formula  space group  functional  remark  result
MgCrN2  P63/mmc  r2SCAN  With all its spins parallel, the crystal lies 33 meV per spin above this order in r2SCAN, which is far less than in the model. So its spins don't follow the model, and none of these values can be relied on  average spin moment ms per Cr site including the moments it induces 0.55 Bohr magnetons
EuBe₁₃  Fm3̄c  r²SCAN+U  -  average spin moment ms per Eu site including the moments it induces 7.13 Bohr magnetons
Sr2FeSbO6  I4/m  r2SCAN  -  average spin moment ms per Fe site including the moments it induces 4.92 Bohr magnetons
RbCaVBr6  P312  r²SCAN+U+rVV10  -  average spin moment ms per V site including the moments it induces 2 Bohr magnetons
GdAlO3  Imma  r2SCAN  -  average spin moment ms per Gd site including the moments it induces 7 Bohr magnetons
V₃W₂Cr  Cmmm  r2SCAN  With all its spins parallel, the crystal lies 30 meV per spin above this order in r2SCAN, which is far less than in the model. So its spins don't follow the model, and none of these values can be relied on  average spin moment ms per Cr site including the moments it induces 1.71 Bohr magnetons
ScTi₂S₄  C2/m  r2SCAN  With all its spins parallel, the crystal lies 7.3 meV per spin above this order in r2SCAN, which is far less than in the model. So its spins don't follow the model, and none of these values can be relied on  average spin moment ms per Ti site including the moments it induces 0.65 Bohr magnetons
CsRbTcF₆  P3̄1c  r2SCAN  -  average spin moment ms per Tc site including the moments it induces 3 Bohr magnetons